{"compound": "rhombohedral Mo₂Mn₃Co", "space_group": "No. 166", "method": "HSE", "volume [Å³/atom]": 11.8}
{"compound": "tetragonal Ag₂Al", "space_group": "No. 129", "method": "r²SCAN+SOC", "volume [Å³/atom]": 16.8}
{"compound": "TiTaCo2", "space_group": "P4/mmm", "method": "r²SCAN", "volume [Å³/atom]": 13.2}
{"compound": "monoclinic In₅GaSe₆", "space_group": "No. 8", "method": "r²SCAN+D3(BJ)", "volume [Å³/atom]": 28.7}
{"compound": "orthorhombic ordered Sn₀.₅Ge₀.₅SSe", "space_group": "No. 16", "method": "PET-MAD-S 1.6+D3(BJ) (machine-learned potential)", "remark": "doubtful: it relaxed to a cell whose proportions differ from the given one's by over 8%", "volume [Å³/atom]": 29.6}
{"compound": "tetragonal VCo₂Ge", "space_group": "No. 139", "method": "HSE12s", "volume [Å³/atom]": 12.3}
{"compound": "orthorhombic NaLi₂AgI₄", "space_group": "No. 39", "method": "GGA-PBEsol", "volume [Å³/atom]": 34.8}
{"compound": "trigonal Ti₂AgCu₃", "space_group": "No. 156", "method": "r²SCAN", "volume [Å³/atom]": 14.3}
{"compound": "tetragonal ordered PbSe₀.₈Te₀.₂", "space_group": "No. 139", "method": "PET-OMat-S (machine-learned potential)", "volume [Å³/atom]": 31.2}
{"compound": "orthorhombic Sc₃P₂", "space_group": "No. 62", "method": "GGA-PBEsol", "volume [Å³/atom]": 18.3}
{"compound": "monoclinic Ru₅NiPt₂", "space_group": "No. 12", "method": "r²SCAN", "volume [Å³/atom]": 13.7}
{"compound": "monoclinic ordered Sr₀.₅Ca₀.₅Si₀.₂₅Ge₀.₇₅N", "space_group": "No. 6", "method": "N12", "volume [Å³/atom]": 16.3}
{"compound": "orthorhombic Co₂PtNi₄", "space_group": "No. 44", "method": "MACE-MPA-0 (machine-learned potential)", "volume [Å³/atom]": 11.8}
{"compound": "KSeO4F", "space_group": "P-1", "method": "GGA-PBEsol", "volume [Å³/atom]": 16.2}
{"compound": "monoclinic Ti₃Ta₂C₄", "space_group": "No. 12", "method": "r²SCAN", "volume [Å³/atom]": 11.6}
{"compound": "hexagonal CaSb", "space_group": "No. 194", "method": "DFT-LDA", "volume [Å³/atom]": 30.4}
{"compound": "monoclinic ZnInAl₁₀", "space_group": "No. 12", "method": "GGA-PBEsol", "volume [Å³/atom]": 16.9}
{"compound": "NiCo4", "space_group": "I4/mmm", "method": "GGA-PBEsol", "volume [Å³/atom]": 10.4}
{"compound": "tetragonal TaRu₂", "space_group": "No. 141", "method": "GGA-PBEsol", "volume [Å³/atom]": 14.7}
{"compound": "orthorhombic ordered Cs₀.₅Rb₀.₅Mg₂Hg₂As₃", "space_group": "No. 69", "method": "GGA-PBEsol", "volume [Å³/atom]": 26.1}
{"compound": "rhombohedral CoPd₃", "space_group": "No. 166", "method": "SevenNet-0 (machine-learned potential)", "volume [Å³/atom]": 14.6}
{"compound": "ZrTiNb2N4", "space_group": "P3m1", "method": "r²SCAN", "volume [Å³/atom]": 10.7}
{"compound": "orthorhombic ordered Mg₀.₅Cd₀.₅S", "space_group": "No. 26", "method": "HSE", "volume [Å³/atom]": 24.0}
{"compound": "RhAl2", "space_group": "Fm-3m", "method": "mBEEF", "volume [Å³/atom]": 16.3}